Simulation summary

Task: estimate the r2SCAN+rVV10 result for the reaction O-H* + SiF4 → O-SiF3* + HF (first ligand exchange) on hydroxylated Al2O3(0001) of the α phase, with 15.3 bridging OH groups per nm² (in-plane supercell area of 1.37 nm²) (remark: this method missed its lab check on barriers; a lower path may exist).
Answer: transition-state energy above the adsorbed reactants 0.38 eV, barrier height measured from the separated reactants -0.49 eV, reverse barrier (from the adsorbed state) 0.41 eV and overall barrier Eb (biggest climb from any state to a downstream state, up to and including desorption) 0.83 eV

Task: estimate the r2SCAN+rVV10 result for the reaction Ga(CH3)3(g) → Ga(CH3)2* + CH3* (dissociative adsorption; Ga(CH3)2 goes to the As atom and CH3 to the Ga atom) at two bonded surface atoms (bare Ga and bare As) on clean GaAs(110) with its in-plane lattice constants changed by +3.0% (A = 1.44 nm² per surface cell) (remark: this method missed its lab check on barriers; no saddle was found; the barrier from the intact adsorbed state is unknown).
Answer: activation barrier relative to the start of the reaction pathway 0.00 eV

Q: What does rev-vdW-DF2//r2SCAN+rVV10 give for the reaction SiH2* → SiH* + H* (further dissociation; following SiH4 → SiH3* + H* and then SiH3* → SiH2* + H*; the grafted Si is bonded to four W of the surface) on clean (110) surface of W (A = 1.13 nm² per surface cell) (remark: not checked against measurements)?
A: The activation energy is 0.03 eV and the ΔE‡_rev is 0.41 eV.

Q: What does RPBE//r2SCAN+rVV10 give for the reaction SiH2Cl* + H* → SiH2* + HCl(g) (elimination from an adsorbed fragment; the group's Cl leaves with the other site's H) at the two atoms of one dimer (Ge-SiH2Cl and Ge-H) on H-terminated Ge(001)-(2×1) except at the reaction site (A = 2.56 nm² per surface cell) (remark: not checked against measurements; a lower path may exist)?
A: The forward activation energy, maximum minimum-to-transition-state rise is 2.46 eV.

Q: What does r2SCAN+rVV10 give for the reaction O-H* + GeCl4 + NMe3 → O-GeCl3* + NMe3·HCl (first ligand exchange) on OH-terminated α-cristobalite SiO2(101) with 4.9 OH nm⁻² as single silanols (in-plane supercell area of 1.63 nm²) (remark: this method missed its lab check on barriers)?
A: The transition-state energy above the adsorbed reactants is 0.60 eV, the barrier height measured from the separated reactants is -0.82 eV, the reverse barrier from an intermediate is 1.05 eV and the overall barrier Eb (biggest climb from any state to a downstream state, up to and including desorption) is 1.30 eV.

Task: estimate the ωB97M-V//r2SCAN+rVV10 result for the reaction SiH2Br2(g) → SiH2Br* + Br* (dissociative adsorption) at neighbouring atoms of two dimers in one row (bare Si and bare Si) on otherwise H-covered Si(001)-2×1 (2.36 nm² cell) (remark: r2SCAN+rVV10 missed its lab check on barriers; a barrierless path may exist).
Answer: transition-state energy relative to the adsorbed state 0.01 eV, ETS − E(separated reactants) -0.72 eV, ΔE‡_rev 2.28 eV and energetic span δE, max(Ej − Ei) with state j after state i 0.01 eV

Task: estimate the rev-vdW-DF2//r2SCAN+rVV10 result for the reaction O-H* + GaMe3 → O-GaMe2* + CH4 (first ligand exchange) on hydroxylated m-HfO2 ((-111)) with surface densities of 2.3 terminal OH, 2.3 bridging OH and 2.3 H2O per nm² (A = 1.31 nm² per surface cell) (remark: r2SCAN+rVV10 missed its lab check on barriers; other bonds change too).
Answer: transition-state energy relative to the adsorbed state 0.62 eV and max(Ej − Ei) over all states i and later states j of the reaction path, including the desorbed state 0.62 eV

Task: estimate the r2SCAN+rVV10 result for the reaction O-H* + GaI3 → O-GaI2* + HI (first ligand exchange) on OH-terminated β-Ga2O3(010) with 5.8 terminal OH/nm² plus 5.8 bridging OH/nm² (A = 1.37 nm² per surface cell) (remark: this method missed its lab check on barriers; a lower path may exist).
Answer: transition-state energy relative to the adsorbed state 1.56 eV, ETS − E(separated reactants) -0.21 eV, reverse barrier from the adsorbed products 0.89 eV and max(Ej − Ei) over all states i and later states j of the reaction path, including the desorbed state 1.56 eV

Task: estimate the rev-vdW-DF2//r2SCAN+rVV10 result for the reaction O-H* + Si2Cl6 → O-Si(SiCl3)Cl2* + HCl (first ligand exchange; SiCl3 = trichlorosilyl) on amorphous InGaZnO4 with 6.9 OH per nm² (1.16 nm² cell) (remark: r2SCAN+rVV10 missed its lab check on barriers; a barrierless path may exist; a higher saddle may lie on the way; a lower path may exist; a more strongly bound state lies off this path; one patch of a glass that a learned potential made).
Answer: transition-state energy relative to the adsorbed state 0.66 eV and max(Ej − Ei) over all states i and later states j of the reaction path, including the desorbed state 0.66 eV

Q: What does HSE06-D3(BJ)//r2SCAN+rVV10 give for the etch step (*Si)2SiH2 → the surface without it + SiH2(g) (SiH2 leaving; once the site has reacted with 1 H2) on H-terminated Si0.5Ge0.5(100)-(2×1) with one H per dimer atom (silicon atom with starting bonds of 1.49 and 1.49 Å to hydrogen and 2.35 and 2.35 Å to silicon, losing the 2.35 Å bond, 1.22 nm² simulation cell) (remark: r2SCAN+rVV10 missed its lab check on barriers; no saddle was found; one random arrangement of the alloy)?
A: The activation energy is 5.02 eV.

Q: What does RPBE//r2SCAN+rVV10 give for the reaction N-SiH2(NEt2)* + N2H4 → N-SiH2(NHNH2)* + HNEt2 (co-reactant's ligand exchange; following N-H* + SiH2(NEt2)2 → N-SiH2(NEt2)* + HNEt2; the grafted Si is bonded to one NH of the surface) on β-Si3N4(0001) with 6.0 NH2 and 6.0 NH per nm² (1.50 nm² cell) (remark: r2SCAN+rVV10 missed its lab check on barriers)?
A: The transition-state energy above the adsorbed reactants is 1.35 eV, the barrier height measured from the separated reactants is 1.50 eV, the reverse barrier from the adsorbed products is 1.48 eV and the overall barrier Eb (biggest climb from any state to a downstream state, up to and including desorption) is 1.50 eV.

Q: What does rev-vdW-DF2//r2SCAN+rVV10 give for the ligand transfer F* + B(OCH3)3 → OCH3* + BF(OCH3)2, which hands OCH3 to a top Zn atom (originally bonded to 4 F and 1 O) on fluorine-passivated wurtzite ZnO(10-10) with 11.9 fluorine atoms per nm² (surface area of 1.34 nm² per cell) (remark: r2SCAN+rVV10 missed its lab check on barriers; a higher saddle may lie on the way; a lower path may exist; the surface is metastable, as it has a lower form)?
A: The ΔE‡ relative to the adsorbed state is 0.79 eV and the largest cumulative energy rise from any state to a later one on the reaction and desorption pathway is 0.84 eV.

Task: estimate the HSE06-D3(BJ)//r2SCAN+rVV10 result for the reaction CH3* + H* → CH2* + H2(g) (elimination from an adsorbed fragment; the group's H leaves with the other site's H, and its C atom bonds to that site) at two bonded surface atoms (In-CH3 and N-H) on otherwise clean InN(10-10) (1.61 nm² cell) (remark: not checked against measurements; other bonds change too).
Answer: activation energy 3.82 eV and reverse barrier from an intermediate 2.49 eV

Q: What does r2SCAN+rVV10 give for the etch step *TiF + HCl(g) → *TiF-Cl + H (on 1 O) (HCl splitting its H-Cl bond) on rutile-type TiO2(110) fluorinated to 5.2 terminal F and 5.2 bridging F per square nanometer (surface area of 1.15 nm² per cell) (remark: not checked against measurements; sensitive to the slab's thickness; the surface is metastable, as it has a lower form)?
A: The ΔE‡ relative to the adsorbed state is 1.52 eV, the ETS − E_separated reactants is 1.30 eV, the activation barrier in the reverse direction is 0.22 eV and the highest overall barrier between any state and a later state on the energy profile is 1.52 eV.